Crystal, System, Method, Remark, Result
vacuum-separated ZrO2 (010) slab containing 6 cation planes and constructed from the non-centrosymmetric orthorhombic structure (space group Pca2_1), "polarization along c, H2O adsorbed on both sides, 4 per side per 27 Å² surface cell", PBEsol on r2SCAN+rVV10 geometries, not checked against measurements; some molecules are loosely bound and turn easily; sensitive to the arrangement of H, unsigned vacuum potential jump ΔV_vac between opposite faces 0.02 eV
isolated GeO2(110) slab of 4 cation planes built from the α-PbO2-like Pbcn phase, "HF adsorbed on both surfaces at 2 per 33 Å² each, indexed to lattice parameters 4.3, 5.3 and 4.8 Å", r2SCAN+rVV10, not checked against measurements; sensitive to the arrangement of H, "unsigned vacuum potential jump ΔV_vac between opposite faces 0.00 eV; ionization potential change ΔI compared with the bare slab (bulk valence band top to vacuum level, both faces averaged) 0.30 eV"